Simulation summary

| crystal | space group | case | theory | result |
|---|---|---|---|---|
| Hf2ZrSnO8 | P1 | +0.8% uniaxial strain along [001] | PBEsol | E_strained − E_unstrained 0.468 meV per atom; uniaxial stress (tension positive) 1.829 GPa |
| indium orthotantalate | Cmmm, #65 | (100) biaxial strain, ε = +2% | PET-MAD-S 1.6 (machine-learned potential) | E_strained − E_unstrained 13.23 meV per atom; average in-plane stress (σxx + σyy)/2 (tensile > 0) 8.213 GPa |